freestanding (101)-oriented ZrO2 thin film 12 cation layers thick, cut from the ferroelectric orthorhombic Pca2_1 phase, polar axis along c, 3 H2O adsorbed on each surface and 1 H⁺ transferred from the positive to the negative surface per 37 Å² cell / r2SCAN+rVV10 (remark: not checked against measurements; sensitive to the arrangement of H; the k-mesh can miss a band edge) / ionisation energy of the positively polarised face: 5.53 eV / IP on the negative side of the polarization: 5.39 eV / electron affinity χ of the positively poled surface: 1.34 eV / electron affinity E_vac − EC on the side with negative bound polarization charge: 1.20 eV / calculated bandgap (counting any surface states): 4.2 eV
freestanding (011)-oriented HfO2 thin film 8 cation layers thick, cut from the ferroelectric orthorhombic Pca2_1 phase, P along c, 1 Cl⁻ added to the P+ surface and 1 H⁺ to the P− surface per 37 Å² / HSE06 on r2SCAN+rVV10 geometries (remark: not checked against measurements; sensitive to the arrangement of H; the k-mesh can miss a band edge) / ionisation energy of the positively polarised face: 9.07 eV / IP on the negative side of the polarization: 6.18 eV / electron affinity χ of the positively poled surface: 4.19 eV / electron affinity E_vac − EC on the side with negative bound polarization charge: 1.31 eV / calculated bandgap (counting any surface states): 4.9 eV